Calculated properties

Cr9Ru4 (space group R-3m) | r2SCAN | volume per atom 12.5 Å³ per atom